DFT results

formula & space group & system & theory & remark & result \\
\hline
TiSi (titanium monosilicide) & Pnma, #62 & Mn diffusion by exchange with a vacancy, on Ti's site, paired with a vacancy of Ti, axes b < c < a, rich limits set by the pure elements or spontaneous vacancies, ignoring other compounds & DFT-r2SCAN & this method missed its lab check; diffusion in real samples may be far faster & activation energy of diffusion with equilibrium vacancies, Ti-rich 6.36 eV; activation energy of diffusion with equilibrium vacancies, Si-rich 4.75 eV \\
Co_i in a-SiCN:H ([H] = 21 at.%) & - & charge +1, mean over cells & PBEsol on r2SCAN geometries & not checked against measurements; the glass is a bond-switching model; the guest binds to a flaw of the glass in some cells; the glass settles at the lowest site, which raises the barrier; a lower path may be missing & diffusion barrier for 10 Å of travel starting at the global-minimum site 2.65 eV \\
NiAl (CsCl-type) Σ9[1-10](221) STGB with Mg on Ni sites & - & 4.06 solute atoms per nm² & PBEsol + Landauer transport & the same calculation in r2SCAN missed its lab check on pure metals' clean boundaries; a lower structure may exist; may not be converged & excess specific resistance relative to the clean boundary -0.030 fΩ m²; RA product 1.03 fΩ m²; mean electron reflectivity 52.4 %; Landauer conductance divided by cross-sectional area 0.5068 ×10¹⁵ S/m² \\
amorphous ternary oxide containing indium and gallium in a mole ratio of 3 to 1 & - & O atom (bonded to 3 In and 1 Ga; 2.90 Å from the defect) at interstitial H (charge -1; as H on metal; nearest metals In at 1.8 Å, In at 2.0 Å, Ga at 2.9 Å, In at 3.1 Å and In at 3.3 Å) & DFT-r2SCAN & such values missed their lab check; a learned potential made the glass; usually not the lowest form at this charge & ¹⁷O quadrupole coupling C_Q (eQV_zz/h) 2.11 MHz; electric-field-gradient (EFG) asymmetry η 0.81 \\
amorphous ternary oxide containing indium and zinc in a mole ratio of 1 to 2 & - & O atom (bonded to 2 In and 2 Zn; 2.42 Å from the defect) at an O vacancy (charge +2; the missing O was bonded to 2 In and 2 Zn; nearest metals Zn at 2.1 Å, Zn at 2.3 Å, In at 2.4 Å, In at 2.4 Å and Zn at 2.8 Å) & HSE06 on r2SCAN geometries & such values missed their lab check; a learned potential made the glass; includes a lasting rearrangement of the glass & ¹⁷O quadrupole coupling C_Q (eQV_zz/h) -3.72 MHz \\
bare Ru(0001) surface & - & band of the skeletal bend at N bonded to two C, Ru and Ta (mixed with the Ta-N stretch of N bonded to two C, Ru and Ta; rock of CH3 bonded to N; the higher in wavenumber of 2 such; 2 modes per cell) at the reacting site after the step Ta(NMe2)5 → Ta(NMe2)4* + NMe2*, 1.0 nm² cell & rev-vdW-DF2 & not checked against measurements; the product may have lower forms & IR band intensity per simulation cell (electric field along the surface normal) 0.3 km/mol \\
luzonite-type Ga3AlAs4 & - & Sn_Ga center, an ordered alloy & r2SCAN with HSE06 band edges & this method missed its lab check & highest stable charge state 1 e; q_min (lowest stable charge state) 0.00 e \\
ScAl & Pm-3m, #221 & Cu diffusion by exchange with a vacancy, on Sc's site, paired with a vacancy of Sc & optB86b-vdW on r2SCAN geometries & the same calculation in r2SCAN missed its lab check; the whole cell distorts, so it may depend on the cell's size; may not be converged with the cell's size; an upper bound & activation energy of diffusion at a fixed vacancy concentration 1.50 eV \\
on-surface decomposition Al(CH3CH(CH2)CH3)* → Al* + CH3CH(CH2)CH3* over Al/Ru-terminated RuAl(110) & - & - & optB88-vdW//rev-vdW-DF2 & this method puts whole depositions too far uphill & reaction energy E_rxn, non-interacting separate adsorbates 0.25 eV \\
SiH2I2 + PH3 → PH2SiH2I + HI protolysis transition state in the gas phase & - & singlet path & ωB97X-D3(BJ) & - & incipient H–I bond distance 2.02 Å; Mayer bond index for the forming H-I bond 0.38 \\
a-InGaZnO (In:Ga:Zn = 5:1:6) & - & O atom (bonded to 2 In and 1 Zn; 3.66 Å from the defect) at interstitial H (charge +1; as a hydroxyl; nearest metals Zn at 2.4 Å, Zn at 2.4 Å, In at 2.6 Å, Ga at 2.7 Å and In at 2.9 Å) & LAK on r2SCAN geometries & such values missed their lab check; a learned potential made the glass & ¹⁷O quadrupole coupling C_Q (eQV_zz/h) 3.91 MHz \\
O vacancy near the interface of ZrO2 on SiO2 on Si(001) & - & 2.7 Å into the amorphous SiO2 from interface 3, the second interface of SiO2 with ZrO2, at a site bonded to 1 Si + 1 Zr & DFT-HSE06 & one site in one model; this method missed its lab check & isotropic 29Si hyperfine splitting constant of the atom bearing the most spin density, in the +1 charge state -677.6 MHz \\